Calculated properties

GePb5 (P3m1) / PET-OMat-S (machine-learned potential) / ΔE_f: 0.30 eV/atom
yttrium oxytelluride (I4/mmm, no. 139) / DFT (PBEsol) / theoretical density: 6.022 g/cc / mean nearest-neighbor separation: 2.459 angstrom / cell length a: 3.889 angstrom / lattice constant c: 12.30 angstrom / mean distance d_avg of the 4 nearest atoms from the Y site: 2.223 angstrom
MgHgSeTe (Pmm2, no. 25) / WC / hole effective mass (harmonic mean over directions): 0.130 mₑ
ScAlO3 (R32) / DFT (PBEsol) (remark: doubtful) / electron effective mass: 1.81 mₑ
hexagonal chromium disilicide, uniaxial [0001] strain of +2.4% / DFT (LDA) / hole effective mass (harmonic mean over directions): 1.062 mₑ / strain energy per atom: 7.555 meV atom⁻¹ / σ (uniaxial, tension positive): 8.688 GPa; vs experiment: unstrained CrSi2 (C40, P6222): hole mass = 5 m_e (density-of-states, approximate)
Cu2InAlO4 (P2/m), +1.5% uniaxial strain along [010] / DFT (PBE) / calculated E_gap: 0.96 eV
InGa5Al2N8 (P-42m) / GFN1-xTB (tight binding) / V/N: 13.2 Å^3/atom
TlFeGaF6 (P42nm, no. 102) / PBE+U / ΔE_f: -2.56 eV/atom
CsCl-type lithium auride / DFT (PBE) (remark: without LO-TO splitting) / highest optical phonon frequency at Γ: 323 cm-1
scandium orthophosphate (I-4, no. 82), lattice fixed to that of AlPO4 / MACE-MPA-0 (machine-learned potential) / softest optical mode frequency at q = 0 (negative if unstable): 102.3 cm-1
GeSiO4 (P21) / DFT (PBE) / hole effective mass (harmonic mean over directions): 2.835 mₑ
HfVN2 (P4/mmm, no. 123), non-spin-polarized / LAK / density of states within about 0.4 eV of the Fermi energy: 0.747 states/eV per atom / ΔE with respect to the FM-initialized state: 639.3 meV per V atom
Ta5N6 (P63/mcm, no. 193), +2% (0001) biaxial strain / DFT (PBEsol) / out-of-plane strain ε_⊥ for the (0001) orientation: -1.302 %
rock-salt tin(II) telluride / DFT (r2SCAN) / polycrystalline longitudinal sound velocity: 3.640 km s⁻¹ / transverse elastic wave velocity in the polycrystal: 2.178 km s⁻¹ / Debye temperature Θ_D from the average sound velocity: 225.1 K; vs experiment: longitudinal speed of sound = 3.23 km/s (298 K), transverse speed of sound = 1838 m/s, or 1.838 km/s, Debye temperature = 175 K (cubic NaCl, calorimetric, 3-D Debye fit to heat capacity, 50 K to room temperature)
Mn2BiBr (P3m1), on the lattice of Mn2BiCl / RPBE / highest spin magnetic moment among all atomic sites: 4.228 μB
InAl5N5As (P3m1) / DFT (PBEsol) / C33: 186.5 GPa / C44: 47.17 GPa